## Σ21 (111) twist grain boundary in fcc Ag
r²SCAN results
shortest distance between two silver atoms: 2.70 Å